First-principles data

We ran PBEsol on the monoclinic P21/c phase of ZrO2 with 1.56% uncompensated vacancies on the O sublattice (coherent with the polar phase's (111) plane at +2% biaxial strain, in its own energetically preferred orientation, Zr32O63 simulation cell) (remark: not checked against measurements) and found that its pseudocubic lattice parameter, shortest axis is 4.955 Å, its intermediate edge length of the pseudocubic cell is 5.108 Å and its largest of the three pseudocubic cell lengths is 5.335 Å.

When polar orthorhombic (Pca21) Hf0.5Zr0.5O2 with Sc on 6.25% of the cation sites and compensating vacancies on 1.56% of the O sites (clamped to the polar phase's (111) plane at +2% biaxial strain, in its own lowest orientation, one quasi-random Hf15Zr15Sc2O63 cell) is calculated with r²SCAN (remark: not checked against measurements), the pseudocubic lattice parameter, shortest axis is 5.088 Å, the intermediate edge length of the pseudocubic cell is 5.125 Å and the largest of the three pseudocubic cell lengths is 5.301 Å.

When monoclinic (P21/c) Hf0.5Zr0.5O2 with Eu on 18.8% of the cation sites and compensating vacancies on 4.69% of the O sites (stress-free, one quasi-random Hf13Zr13Eu6O61 cell) is calculated with HSE06 (remark: not checked against measurements), the pseudocubic lattice parameter, shortest axis is 5.225 Å, the intermediate edge length of the pseudocubic cell is 5.234 Å and the largest of the three pseudocubic cell lengths is 5.363 Å.

We ran r²SCAN on ZrO2 with the monoclinic P21/c structure, Er acceptors on 6.25% of the cation sublattice, O-site vacancies (1.56%) providing charge compensation (ε_xx = ε_yy = 0% referred to the polar phase's (001) plane, this phase's own lowest-energy orientation, one SQS realization, Zr30Er2O63) (remark: not checked against measurements) and found that its pseudocubic lattice parameter, shortest axis is 5.086 Å, its intermediate edge length of the pseudocubic cell is 5.294 Å and its largest of the three pseudocubic cell lengths is 5.336 Å.

We ran r²SCAN on monoclinic (P21/c) HfO2 where La and Gd occupy 3.12% and 3.12% of the cation sites and compensating vacancies occupy 1.56% of the O sites (fully relaxed, single Hf30LaGdO63 SQS) (remark: not checked against measurements) and found that its pseudocubic lattice parameter, shortest axis is 5.138 Å, its intermediate edge length of the pseudocubic cell is 5.213 Å and its largest of the three pseudocubic cell lengths is 5.316 Å.

When tetragonal P42/nmc HfO2 with La and Ta substituting 6.25% and 6.25% of the cations, respectively (ε_xx = ε_yy = -2% referred to the polar phase's (001) plane, this phase's own lowest-energy orientation, one SQS realization, Hf28La2Ta2O64) is calculated with r²SCAN+rVV10 (remark: not checked against measurements; the tetragonal cell is distorted, and is tetragonal only on average), the pseudocubic lattice parameter, shortest axis is 4.957 Å, the intermediate edge length of the pseudocubic cell is 5.150 Å and the largest of the three pseudocubic cell lengths is 5.295 Å.

We ran r²SCAN+rVV10 on lutetium- and niobium-codoped HfO2, space group Pbcn (No. 60), cation-site fractions 12.5% Lu and 12.5% Nb (fully relaxed, single Hf24Lu4Nb4O64 SQS) (remark: not checked against measurements) and found that its pseudocubic lattice parameter, shortest axis is 4.912 Å, its intermediate edge length of the pseudocubic cell is 5.207 Å and its largest of the three pseudocubic cell lengths is 5.720 Å.

We ran r²SCAN on antipolar orthorhombic (Pbca) ZrO2 with Sn on 37.5% of the cation sites (stress-free, one quasi-random Zr20Sn12O64 cell) (remark: not checked against measurements) and found that its pseudocubic lattice parameter, shortest axis is 5.031 Å, its intermediate edge length of the pseudocubic cell is 5.088 Å and its largest of the three pseudocubic cell lengths is 5.239 Å.